Simulation summary

| Compound | Symmetry | System | Theory | Remark | E_surf [J m⁻²] |
|---|---|---|---|---|---|
| AgYTe2(100) surface | P-42_1m, no. 113 | - | r2SCAN+rVV10 | - | 0.61 |
| Os3WZr3(11-20) surface | R-3, no. 148 | - | r2SCAN meta-GGA | - | 2.44 |
| GaZn2LiO4(010) surface | Pmn2_1, no. 31 | - | r2SCAN meta-GGA | - | 1.14 |
| ZnZr2Si2(001) surface | Pmmn, no. 59 | - | r2SCAN meta-GGA | - | 1.01 |
| Nd5NSe4(101) surface | C2/m, no. 12 | - | r2SCAN meta-GGA | - | 0.66 |
| ZnOsNi6(110) surface | Fm-3m, no. 225 | - | r2SCAN meta-GGA | - | 2.53 |
| niobium monosulfide (NbS) | P4/nmm, no. 129 | (001) surface plane | r2SCAN+rVV10 | - | 0.53 |
| Be2MgN2(10-13) surface | P6_3/mmc, no. 194 | - | r2SCAN meta-GGA | - | 1.60 |
| Al4Zn2Au3Pd3(201) surface | P4/mmm, no. 123 | - | r2SCAN meta-GGA | - | 1.06 |
| AlTi3Si5(001) surface | Cmcm, no. 63 | - | r2SCAN meta-GGA | - | 1.80 |
| Pt8Zr3Sc4(110) surface | Pm-3m, no. 221 | - | r2SCAN meta-GGA | - | 1.23 |
| TiCoNaO4(010) surface | Pmmn, no. 59 | no spin | r2SCAN meta-GGA | - | 0.61 |
| ZnH2O(10-11) surface | P3m1, no. 156 | - | r2SCAN meta-GGA | - | 0.35 |
| HfZnN2(01-13) surface | P3m1, no. 156 | - | r2SCAN+rVV10 | may be polar | 2.07 |
| Sr2InAlO5 | Ima2 | (411) surface | r2SCAN meta-GGA | may be polar | 1.35 |
| Co2UB2(103) surface | I4/mmm, no. 139 | - | r2SCAN meta-GGA | - | 2.14 |
| Pd6Ca2Si(10-14) surface | R-3m, no. 166 | - | DFT-LDA | - | 1.73 |
| Mo2ReAl | Fm-3m | (110) surface | r2SCAN meta-GGA | - | 2.34 |
| ScRbTe2(21-30) surface | P6_3/mmc, no. 194 | - | r2SCAN+rVV10 | - | 0.49 |
| half-Heusler PbAuSc(100) surface | - | - | r2SCAN meta-GGA | may be polar | 1.32 |
| Tc2VSb(110) surface | Fm-3m, no. 225 | - | r2SCAN+rVV10 | - | 2.30 |
| Al2Ti(013) surface | Immm, no. 71 | - | r2SCAN meta-GGA | - | 0.92 |
| Ti8Al4CN3 | P-3m1 | (0001) surface | r2SCAN meta-GGA | - | 2.28 |
| Hf5Sb3As(11-22) surface | P6_3/mcm, no. 193 | - | r2SCAN meta-GGA | - | 0.95 |